Simulation summary

With QSGW with the vertex, we obtain for Mg3Te2Se [Cc, monoclinic] a band gap by QSGW with the vertex of 4.06 eV and a least direct gap by QSGW with the vertex of 4.06 eV.